First-principles data

Formula  Case  Method  Remark  Result
a-SiOC (9 at.% C, H-free, Si42C10O64 supercell)  reaction Si-C + H2S → Si-SH + H-C of one molecule with one Si-C bond, lowest value found among bonds of this type  PBE0-D3(BJ) on r²SCAN+rVV10 geometries  barely checked against measurements; the glass is a bond-switching model; probably about 0.2 eV too low, to judge by coupled cluster on molecules  barrier height ΔE‡ relative to the infinitely separated molecule and glass 1.49 eV
amorphous SiOCN with 11% H (modelled as Si40O40N18C10H14)  reaction Si-O + HBr → Si-Br + H-O of one molecule with one Si-O bond, at one 1.67 Å bond picked for a low product, with the attacked Si bonded to 3 O and 1 C, and the leaving O to 2 Si at an angle of 153° to the bond  r²SCAN on r²SCAN+rVV10 geometries  barely checked against measurements; the glass is a bond-switching model; probably about 0.2 eV too low, to judge by coupled cluster on molecules  barrier height ΔE‡ relative to the infinitely separated molecule and glass 1.33 eV; activation energy relative to the molecule's lowest-energy state next to the bond 1.60 eV
amorphous Nb2O5  reaction Nb-O + H2S → Nb-SH + H-O of one molecule with one Nb-O bond, mean over 2 typical bonds  r²SCAN on r²SCAN+rVV10 geometries  barely checked against measurements; a learned potential made the glass; probably about 0.2 eV too low, to judge by coupled cluster on molecules; the search is unsure in glasses with a metal; many such bonds gave no path; the molecule may have easier ways to react; at some sites the attacked bond doesn't fully break  barrier height ΔE‡ relative to the infinitely separated molecule and glass 1.29 eV
hydrogenated amorphous silicon (a-Si:H) containing 10% hydrogen (H12Si108 supercell)  reaction Si-H + NH3 → Si-NH2 + H2 of one molecule with one Si-H bond, Si–H bond of 1.51 Å selected to give a low product energy, with 1 H and 3 Si around the attacked Si and 1 Si on the leaving H  PBE0-D3(BJ) on r²SCAN+rVV10 geometries  barely checked against measurements; a learned potential made the glass; some cells of the glass have a lower form; probably about 0.2 eV too low, to judge by coupled cluster on molecules; the highest of 2 saddles  barrier height ΔE‡ relative to the infinitely separated molecule and glass 0.79 eV
vitreous ZnSnO3  reaction Zn-O + NH3 → Zn-NH2 + H-O of one molecule with one Zn-O bond, scission of one typical 1.91 Å bond, first shell of attacked Zn: 4 O, of departing O: 2 Zn + 1 Sn, O-centered angles involving this bond 103° and 117°  r²SCAN on r²SCAN+rVV10 geometries  barely checked against measurements; a learned potential made the glass; other bonds change too; probably about 0.2 eV too low, to judge by coupled cluster on molecules; the search is unsure in glasses with a metal; includes a lasting rearrangement of the glass  barrier height ΔE‡ relative to the infinitely separated molecule and glass 1.87 eV
vitreous CaMgSi2O6  reaction Si-O + NH3 → Si-NH2 + H-O of one molecule with one Si-O bond, scission of one typical 1.68 Å bond, first shell of attacked Si: 4 O, of departing O: 2 Si + 1 Mg, O-centered angles involving this bond 96° and 126°  r²SCAN on r²SCAN+rVV10 geometries  barely checked against measurements; a learned potential made the glass; other bonds change too; probably about 0.2 eV too low, to judge by coupled cluster on molecules; the search is unsure in glasses with a metal; includes a lasting rearrangement of the glass  barrier height ΔE‡ relative to the infinitely separated molecule and glass 2.29 eV
silanol-terminated SiO2(101) in the α-cristobalite structure, αOH = 4.9 OH/nm² (single silanols only)  reaction O-AlMe(OiPr)* + OH → O-Al(OH)(OiPr)* + Me (ligand's substitution by a radical; following O-H* + AlMe2(OiPr) → O-AlMe(OiPr)* + CH4; the grafted Al is bonded to one O and one OH of the surface), A = 1.63 nm² per surface cell  HSE06-D3(BJ)//r²SCAN+rVV10  not checked against measurements; a barrierless path may exist; the saddle may be that of another motion  apparent activation energy (TS relative to the separated reactants) -1.25 eV; Ea,rev (from adsorbed products) 0.99 eV
vitreous InGaZnO4  reaction In-O + H2 → In-H + H-O of one molecule with one In-O bond, one typical bond of length 2.18 Å, attacked In linked to 5 O, leaving O linked to 1 Ga, 1 Zn and 1 In making 114° and 126° with the bond  rev-vdW-DF2 on r²SCAN+rVV10 geometries  barely checked against measurements; a learned potential made the glass; probably about 0.2 eV too low, to judge by coupled cluster on molecules; the search is unsure in glasses with a metal; reducing the cations instead may be far more favourable  barrier height ΔE‡ relative to the infinitely separated molecule and glass 1.74 eV; activation energy relative to the molecule's lowest-energy state next to the bond 0.44 eV